* rhombohedral NbSiC<sub>2</sub> in R3m, same cell size and shape as TiSiC<sub>2</sub>: HSE calculated band gap 0.0 eV
* Mo2SSe3 in Pmm2: HSE06+D3 calculated band gap 1.4 eV
* orthorhombic Sc<sub>2</sub>HfNiCu<sub>2</sub>Al<sub>3</sub> in Amm2: MS-PBEl density of states within about 0.2 eV of the Fermi level 0.552 states/eV per atom
* monoclinic ScMnCl<sub>5</sub> in C2/c: HISS volume 29 Å³/atom
* Be3Mg3SeTe5 in P3m1: GGA-PBEsol elastic Debye temperature 226.5 K
* rhombohedral RuPt<sub>2</sub>AgCu<sub>4</sub> in R-3m: BEEF-vdW magnetic moment 0.3 μB/atom
* cubic Cu<sub>2</sub>TiO<sub>4</sub> in Fd-3m, same cell size and shape as Fe<sub>2</sub>TiO<sub>4</sub>: optB88-vdW (remark: doubtful: the run may have ended in a false, metastable or unconverged electronic or spin state) density of states within about 0.4 eV of the Fermi level 1.006 states/eV per atom, largest spin moment on one atom 0.002 μB
* hexagonal Cu<sub>6</sub>BiSn in P-6m2: LDA calculated band gap 0.0 eV